Task: estimate the mBEEF result for GaZnTiMg [No. 47].
Answer: calculated energy band gap 0.00 eV